Simulation summary

Q: What does HSE06 on r2SCAN geometries give for a Zn atom (bonded to 4 O at 1.90 to 2.04 Å) in non-crystalline Ga-Zn oxide of metal composition Ga:Zn = 1:2 (defect-free, melt-quenched sample 3) (remark: such values missed their lab check; a learned potential made the glass)?
A: The ⁶⁷Zn quadrupolar coupling constant C_Q is -15.3 MHz.

Task: estimate the LAK on r2SCAN geometries result for a Zn atom (bonded to 4 O; 3.35 Å from the defect) at interstitial H (charge -1; as a hydroxyl; nearest metals Ga at 2.4 Å, Zn at 2.7 Å, Ga at 2.8 Å, Ga at 3.0 Å and Ga at 3.0 Å) in non-crystalline Ga-Zn oxide of metal composition Ga:Zn = 2:1 (remark: such values missed their lab check; a learned potential made the glass; metals trap two of the electrons; the sign means little, as η is near 1).
Answer: ⁶⁷Zn quadrupolar coupling constant C_Q 16.7 MHz

Q: What does r²SCAN give for a Zn atom (neighbours O at 1.88, 1.89 and 1.94 Å; nearest metal Zn at 2.80 Å; 2.35 Å from the defect) at an O vacancy (charge +2; the missing O was bonded to 1 Ga and 3 Zn; nearest metals Zn at 1.8 Å, Zn at 2.1 Å, Zn at 2.3 Å, Ga at 2.5 Å and Zn at 3.2 Å) in amorphous Ga-Zn oxide (Ga:Zn = 1:5) (remark: such values missed their lab check; a learned potential made the glass)?
A: The ⁶⁷Zn quadrupolar coupling constant C_Q is 52.9 MHz and the η (EFG) is 0.34.

Task: estimate the HSE06 on r2SCAN geometries result for a Zn atom (bonded to 4 O; 2.38 Å from the defect) at interstitial H (charge +1; as a hydroxyl; nearest metals Zn at 2.3 Å, Zn at 2.4 Å, Zn at 2.5 Å, Zn at 2.5 Å and Zn at 2.8 Å) in amorphous In-Zn oxide (In:Zn = 1:5) (remark: such values missed their lab check; a learned potential made the glass).
Answer: ⁶⁷Zn quadrupolar coupling constant C_Q 21.6 MHz

Task: estimate the HSE06 on r2SCAN geometries result for a Zn atom (bonded to 4 O; 2.73 Å from the defect) at interstitial H (charge +1; as a hydroxyl; nearest metals Ga at 2.2 Å, Zn at 2.3 Å, Zn at 2.3 Å, Zn at 2.7 Å and Zn at 2.8 Å) in amorphous phase of In-Ga-Zn-O with 1:3:6 cation stoichiometry (remark: such values missed their lab check; a learned potential made the glass; includes a lasting rearrangement of the glass).
Answer: ⁶⁷Zn quadrupolar coupling constant C_Q 24.2 MHz

Task: estimate the r²SCAN result for a Zn atom (bonded to 4 O at 1.92 to 2.04 Å) in non-crystalline In-Zn oxide of metal composition In:Zn = 1:2 (defect-free, melt-quenched sample 5) (remark: such values missed their lab check; a learned potential made the glass).
Answer: ⁶⁷Zn quadrupolar coupling constant C_Q 19.5 MHz and η (EFG) 0.70

Q: What does HSE06 on r2SCAN geometries give for a Zn atom (bonded to 4 O; 3.47 Å from the defect) at an O vacancy (charge +2; the missing O was bonded to 2 In and 2 Zn; nearest metals Zn at 2.1 Å, In at 2.3 Å, In at 2.3 Å, Zn at 2.4 Å and Zn at 3.5 Å) in amorphous phase of In-Ga-Zn-O with 2:1:3 cation stoichiometry (remark: such values missed their lab check; a learned potential made the glass)?
A: The ⁶⁷Zn quadrupolar coupling constant C_Q is 34.1 MHz.

Q: What does r²SCAN give for a Zn atom (bonded to 3 O; to 4 O without the defect; 1.81 Å from the defect) at an O vacancy (charge 0; the missing O was bonded to 1 Ga and 2 Zn; nearest metals Ga at 1.4 Å, Zn at 1.5 Å, Zn at 1.8 Å, Ga at 3.3 Å and Ga at 3.4 Å) in non-crystalline Ga-Zn oxide of metal composition Ga:Zn = 1:1 (remark: such values missed their lab check; a learned potential made the glass; the sign means little, as η is near 1)?
A: The ⁶⁷Zn quadrupolar coupling constant C_Q is -24.6 MHz and the η (EFG) is 0.91.